[PET-OMAD-S (machine-learned potential)] RbNaZnS2 (space group C2/c, #15): frequency of the highest optical mode at Γ in the computed cell = 323.5 cm⁻¹
[PBEsol+D4] Ba3SiS3O2 (space group Cmm2, #35): frequency of the highest optical mode at Γ in the computed cell = 893.3 cm⁻¹
[r²SCAN] Ca4Pb6As6O24BrCl (space group P-3, #147): frequency of the highest optical mode at Γ in the computed cell = 891.4 cm⁻¹, enthalpy of mixing ΔH_mix from the P63/m end members Ca2Pb3As3O12Cl and Ca2Pb3As3O12Br = -0.199 meV/atom
[HISS] Sr2UNiO6 (space group Fm-3m, #225) (remark: doubtful): frequency of the highest optical mode at Γ in the computed cell = 851.5 cm⁻¹, Poisson's ratio (Hill) = 0.320, polycrystalline longitudinal sound velocity = 5.590 km s⁻¹, transverse acoustic velocity vT in polycrystalline form = 2.878 km s⁻¹, θD from the mean sound velocity = 402.9 K